Simulation summary

r²SCAN + Landauer transport predicts that Mo-decorated Σ11 (113)[1-10] STGB of FCC Cu (substituting for Cu, 3.14 solute atoms per nm²) (remark: this method missed its lab check on pure metals' clean boundaries; what a magnetic solute adds depends strongly on the functional; the functionals differ on the solute's moment; may not be converged) has a specific resistance added to the clean boundary's of 0.801 fΩ m², a specific resistance of 0.866 fΩ m², a mean electron reflection probability of 49.5 % and a Landauer conductance per area of 0.5716 ×10¹⁵ S/m².
LAK + Landauer transport predicts that substitutional Al on Ni sites at the Σ27 (1 -4 1)/(-11 -4 5) asymmetric grain boundary (35.4°) of CsCl-type NiAl (lowest arrangement found, 3.83 antisite atoms per nm²) (remark: the same calculation in r2SCAN missed its lab check on pure metals' clean boundaries; includes any change in the boundary's own structure) has a specific resistance added to the clean boundary's of 0.243 fΩ m².
LAK + Landauer transport predicts that B at the Σ11 (113)[1-10] symmetric tilt grain boundary in fcc Rh (interstitial, 2.78 solute atoms per nm²) (remark: the same calculation in r2SCAN missed its lab check on pure metals' clean boundaries; may not be converged) has a specific resistance added to the clean boundary's of 0.034 fΩ m², a specific resistance of 0.220 fΩ m², a mean electron reflection probability of 34.4 % and a Landauer conductance per area of 1.563 ×10¹⁵ S/m².
r²SCAN + Landauer transport predicts that C_i in the asymmetric Σ23 (40.5°) (5 -14 3)/(-5 -13 6) GB, bcc Mo (site ranked 8 of 82 from the most stable by a learned potential, 0.66 solute atoms per nm²) (remark: this method missed its lab check on pure metals' clean boundaries) has a specific resistance added to the clean boundary's of 0.076 fΩ m², a specific resistance of 1.00 fΩ m², a mean electron reflection probability (incident from the (5 -14 3) grain) of 55.4 %, a mean electron reflection probability (incident from the (-5 -13 6) grain) of 54.7 % and a Landauer conductance per area of 0.5479 ×10¹⁵ S/m².
r²SCAN + Landauer transport gives O at the asymmetric 86° grain boundary (8 -9 1 5)/(4 -3 -1 -15) in hcp Ru (lowest arrangement found, 7.72 solute atoms per nm²) (remark: this method missed its lab check on pure metals' clean boundaries; the solute changed the boundary's structure; a lower structure may exist) a specific resistance added to the clean boundary's of 0.179 fΩ m², a specific resistance of 0.993 fΩ m², a mean electron reflection probability (incident from the (8 -9 1 5) grain) of 59.3 %, a mean electron reflection probability (incident from the (4 -3 -1 -15) grain) of 64.6 % and a Landauer conductance per area of 0.6241 ×10¹⁵ S/m².
r²SCAN + Landauer transport predicts that the CsCl-type RuAl Σ75 (3 -4 0)/(2 -11 10) asymmetric grain boundary (52.2°) decorated with C interstitials (site ranked 3 of 125 from the most stable by a learned potential, 0.75 solute atoms per nm²) (remark: this method missed its lab check on pure metals' clean boundaries) has a specific resistance added to the clean boundary's of 0.105 fΩ m², a specific resistance of 1.45 fΩ m², a mean electron reflection probability (incident from the (3 -4 0) grain) of 66.2 %, a mean electron reflection probability (incident from the (2 -11 10) grain) of 66.3 % and a Landauer conductance per area of 0.4586 ×10¹⁵ S/m².
LAK + Landauer transport gives Al in the Σ = 5 (210) symmetric tilt boundary of fcc Ir, tilt axis [001] (substituting for Ir, 1.21 solute atoms per nm²) (remark: the same calculation in r2SCAN missed its lab check on pure metals' clean boundaries; may not be converged) a specific resistance added to the clean boundary's of 0.122 fΩ m², a specific resistance of 0.607 fΩ m², a mean electron reflection probability of 55.1 % and a Landauer conductance per area of 0.9075 ×10¹⁵ S/m².
LAK + Landauer transport gives N at the asymmetric 31° grain boundary (-5 -3 4)/(-3 2 1) in θ-CuAl2 (lowest arrangement found, 3.63 solute atoms per nm²) (remark: the same calculation in r2SCAN missed its lab check on pure metals' clean boundaries; the solute changed the boundary's structure) a specific resistance added to the clean boundary's of 0.278 fΩ m², a specific resistance of 1.31 fΩ m², a mean electron reflection probability (incident from the (-5 -3 4) grain) of 55.6 %, a mean electron reflection probability (incident from the (-3 2 1) grain) of 54.3 % and a Landauer conductance per area of 0.4186 ×10¹⁵ S/m².